Calculated properties

a C monomer on the bare TiN(111) surface with Ti termination was studied in transition-state theory on r²SCAN+rVV10 with rev-vdW-DF2's prefactor (remark: this method missed its lab check on barriers; the program warned about an electronic state; the slab's magnetism may be an artefact), where its jump rate per path along the easiest diffusion direction at 25 °C equals 0.00081 s⁻¹, its jump rate per path along the easiest diffusion direction at 100 °C equals 1.4 s⁻¹, its jump rate per path along the easiest diffusion direction at 250 °C equals 7100 s⁻¹ and its jump rate per path along the easiest diffusion direction at 400 °C equals 810000 s⁻¹. Within transition-state theory on ωB97M-V//r²SCAN+rVV10, the reaction CH3(g) + H* → CH4(g) (abstraction by a radical) at a surface Al atom on H/AlN(0001) (θ_H = 0.75 ML, cell area 1.00 nm²) (remark: r2SCAN+rVV10 missed its lab check on barriers) is found to have a log10 of the rate in s⁻¹ per unoccupied site for gas-phase reactant at 1 Torr crossing the barrier at 1100 °C of 4.5, a log10 of the rate in s⁻¹ per unoccupied site for gas-phase reactant at 1 Torr crossing the barrier at 1350 °C of 4.4, a log10 of the rate in s⁻¹ per unoccupied site for gas-phase reactant at 1 Torr crossing the barrier at 1600 °C of 4.3, a common logarithm of the rate constant in s⁻¹ for the adsorbed reactant to cross the barrier at 1100 °C of 10.5, a common logarithm of the rate constant in s⁻¹ for the adsorbed reactant to cross the barrier at 1350 °C of 10.8 and a common logarithm of the rate constant in s⁻¹ for the adsorbed reactant to cross the barrier at 1600 °C of 11.1. the gas-phase reaction e + Ir(O)H → IrH + O⁺ + 2e was studied in CCSD(T)//ωB97X-D3(BJ) (remark: not checked against measurements; some of this molecule's thresholds have a large triples correction), where its thermochemical threshold at 0 K equals 18.21 eV. An In atom (neighbours O at 2.05, 2.09, 2.10 and 2.16 Å; H at 1.97 Å; nearest metal Ga at 2.94 Å; 1.97 Å from the defect) at an O vacancy holding one H (charge 0; as H on metal; the missing O was bonded to 1 Ga and 2 Zn; nearest metals Ga at 1.7 Å, Zn at 1.8 Å, Zn at 1.8 Å, In at 3.1 Å and Zn at 3.5 Å) in InGaZnO₄ in a low-density amorphous state at 5.24 g/cm³ was studied in LAK on r²SCAN geometries (remark: not checked against measurements; a learned potential made the glass; it may ionize in a larger cell; the isotropic part lacks core polarization; this form is never the stable one in HSE06), where its ¹¹⁵In isotropic hyperfine coupling constant equals 407 MHz, its smallest-magnitude principal value of the ¹¹⁵In hyperfine tensor equals 384 MHz, its intermediate-magnitude principal value of the ¹¹⁵In hyperfine tensor equals 386 MHz and its principal hyperfine parameter Aii of ¹¹⁵In (largest in magnitude) equals 452 MHz.